[r²SCAN] Cu2Tl2SiGeSe8 (space group C2): mean distance from the Tl site to its 4 nearest neighbours = 2.705 Å
[r²SCAN] niobium copper telluride NbCuTe2 (space group P21/m, #11): volume = 23 Å³ per atom